First-principles data

| crystal | symmetry | functional | result |
|---|---|---|---|
| Rb2F3 | Cmc21 | r2SCAN | VB1–VB2 splitting in the spin channel of the VBM 0.00 eV; absolute energy difference between the majority- and minority-spin VBMs 0.23 eV |
| LiAgPd2F8 | Cmmm | r2SCAN | VB1–VB2 splitting in the spin channel of the VBM 0.04 eV |